1. Hf4Ti2CN5 in P-3m1: PBE density of states within about 0.4 eV of the Fermi energy 0.289 states/eV per atom
2. TaWSe4, 2D slab: r²SCAN density of states within about 0.2 eV of the Fermi energy 0.444 states/eV per atom
3. Heusler MnRu2Si in Fm-3m: LAK (remark: not the ground state) net spin moment 0.77 μB/atom
4. trigonal SnCd2Se2Te in P-3m1: SevenNet-l3i5 (machine-learned potential) elastic stiffness constant C44 23.63 GPa, VRH Poisson's ratio 0.334, aggregate compressional wave velocity VP 3.487 km/s, transverse sound velocity vt of the polycrystalline aggregate 1.741 km/s, Debye temperature from elastic constants 194.3 K